According to r²SCAN, O on Si's site in diamond cubic Si [Fd-3m] (in its lowest form at each charge) has a relaxation volume (charge 0) of -13.3 Å³, a slope of the formation energy with tensile biaxial strain in the (001) plane (charge 0, minimum over orientations) of 1 meV/%, a slope of the formation energy with tensile biaxial strain in the (001) plane (charge 0, maximum over orientations) of 302 meV/%, a slope of the formation energy with tensile strain under uniaxial stress along [110] (charge 0, minimum over orientations) of 1 meV/% and a slope of the formation energy with tensile strain under uniaxial stress along [110] (charge 0, maximum over orientations) of 146 meV/%. At the r2SCAN + SOC level, C54 TiSi2 (axes labelled so that c > b > a) (remark: not checked against measurements) shows a product ρλ of resistivity and mean free path (constant mean free path, along a) of 10.7 ×10⁻¹⁶ Ω m², a product ρλ of resistivity and mean free path (constant mean free path, along b) of 12.1 ×10⁻¹⁶ Ω m², a product ρλ of resistivity and mean free path (constant mean free path, along c) of 14.0 ×10⁻¹⁶ Ω m² and a product ρλ of resistivity and mean free path (constant mean free path, averaged over directions) of 12.1 ×10⁻¹⁶ Ω m². According to RPBE//rev-vdW-DF2, the reaction Pt(MeCp)(CH3)3(g) + 1/2 Si2H6(g) → PtSi(s) + cyclo[C(CH2)CHCHCHCH](g) + 3/2 C2H4(g) + 7/2 H2(g) (remark: this method missed its lab check, putting depositions too far uphill) has an electronic reaction energy of -0.02 eV, a reaction free energy with each gas at 1 bar (200 °C) of -3.15 eV, a reaction free energy with each gas at 1 bar (300 °C) of -3.69 eV and a reaction free energy with each gas at 1 bar (400 °C) of -4.23 eV. According to RPBE on r2SCAN geometries, Rh on Ta's site at the top of the slip by 1/2[1-11] on (110) in Ta [Im-3m] (remark: not checked against measurements) has a segregation energy (on the site nearest the fault plane, negative if bound) of 0.154 eV and a segregation energy (on the lowest site near the fault, negative if bound) of 0.022 eV. According to CCSD(T)//ωB97X-D3(BJ), the gas-phase dissociative ionization e⁻ + GaMe(iBu) → GaMe⁺ + iBu + 2 e⁻ (remark: not checked against measurements) has a thermochemical threshold energy at 0 K of 9.16 eV. At the harmonic transition-state theory on r2SCAN+rVV10//rev-vdW-DF2 level, the reaction C2H6* → 2 CH3* on Al-terminated γ-TiAl(110) (remark: the same calculation in rev-vdW-DF2 missed its lab check on barriers; the slab's lower magnetic state isn't used) shows a log10 of the forward rate constant in s⁻¹ (200 °C) of -18.5, a log10 of the forward rate constant in s⁻¹ (300 °C) of -13.2, a log10 of the forward rate constant in s⁻¹ (400 °C) of -9.4, a log10 of the backward rate constant in s⁻¹ (300 °C, per site at unit coverages) of -8.4 and a log10 of the reaction probability per collision from the gas (300 °C) of -25.5. According to LAK on r2SCAN geometries, InGaZnO4 (space group R3m) doped with 1.4×10²¹ cm⁻³ Ge on 11.1% of the Zn sites (Ga and Zn on separate crystal planes, periodically arranged neutral dopants, cell fixed to the undoped r2SCAN one, spin-orbit interaction omitted) (remark: not checked against measurements) has a Fermi level above the conduction band edge (undoped host with as many electrons in jellium) of 1.855 eV. According to r2SCAN+rVV10, Ga-doped polar orthorhombic Hf0.5Zr0.5O2 (Pca2₁) with Ga on 6.25% of cation sites and charge-compensating vacancies on 1.56% of O sites (stress-free, one Hf15Zr15Ga2O63 SQS, homogeneous ferroelectric reversal along the tetragonal-mediated path) (remark: the tetragonal structure is distorted) has a volume per cation site (at the transition state) of 33.56 Å³ and a theoretical band gap (at the transition state) of 4.06 eV.